First-principles data

We ran r2SCAN ΔSCF on Mg on Hf's site next to Sn on Hf's site in monoclinic HfO2 (space group P21/c) (charge -2, atom: Sn with 7 O at 2.05 to 2.47 Å, part of the defect) (remark: such values missed their lab check, which had only other elements) and found that its Sn 3d core-level binding energy shift relative to substitutional Sn on the Hf site in charge state 0 is -0.47 eV, its Sn 3d BE shift due to initial-state effects, relative to the Sn-on-Hf defect at q = 0 is -0.49 eV and its final-state screening term in ΔEB(Sn 3d) relative to Sn_Hf(q = 0) is 0.02 eV.